PbSnO2 in P4mm by r2SCAN+rVV10 -> density ρ 8.07 g cm⁻³, energy of cohesion 4.40 eV per atom
orthorhombic Ge1 Rh1 Sc1 in Pnma by r²SCAN -> density ρ 7.34 g cm⁻³, E_hull (compound itself excluded from the hull) -61 meV atom⁻¹, energy of cohesion 5.50 eV per atom, density of states at the Fermi energy 0.34 per eV per atom
monoclinic Hf1 Na2 S3 in C2/m by r²SCAN -> density ρ 4.28 g cm⁻³, E_hull (compound itself excluded from the hull) -182 meV atom⁻¹, energy of cohesion 4.62 eV per atom
tetragonal Al2 Ba1 Ir2 in P4/nmm by GGA-PBE -> density ρ 9.40 g cm⁻³, E_hull (compound itself excluded from the hull) 146 meV atom⁻¹, energy of cohesion 5.28 eV per atom, density of states at the Fermi energy 0.48 per eV per atom
hexagonal Hf1 Zr2 in P6/mmm by r²SCAN -> density ρ 8.82 g cm⁻³, E_hull (compound itself excluded from the hull) -18 meV atom⁻¹, energy of cohesion 5.94 eV per atom, density of states at the Fermi energy 0.67 per eV per atom
DyTi2Ga4 in I4/mmm by r²SCAN -> density ρ 7.22 g cm⁻³, E_hull (compound itself excluded from the hull) 19 meV atom⁻¹, density of states at the Fermi energy 0.43 per eV per atom
monoclinic Dy1 Ga3 Te4 in P2/m by r²SCAN -> density ρ 5.70 g cm⁻³, E_hull (compound itself excluded from the hull) 84 meV atom⁻¹
hexagonal Cu2 Ga1 Pt3 in P6_3/mcm by GGA-PBEsol -> density ρ 15.68 g cm⁻³, density of states at the Fermi energy 0.56 per eV per atom
LiBaSb in P-62m by r²SCAN -> density ρ 4.53 g cm⁻³, E_hull (compound itself excluded from the hull) 66 meV atom⁻¹, energy of cohesion 3.14 eV per atom
LaNi2Cu3 in P6/mmm by r²SCAN -> density ρ 8.42 g cm⁻³, E_hull (compound itself excluded from the hull) -4 meV atom⁻¹, energy of cohesion 4.36 eV per atom, density of states at the Fermi energy 0.33 per eV per atom
hexagonal B2 Ir3 Zr1 in P6/mmm by r²SCAN -> density ρ 14.77 g cm⁻³, E_hull (compound itself excluded from the hull) 64 meV atom⁻¹, energy of cohesion 7.19 eV per atom, density of states at the Fermi energy 0.34 per eV per atom
CuXeI in P4/nmm by r2SCAN+D4 -> density ρ 4.82 g cm⁻³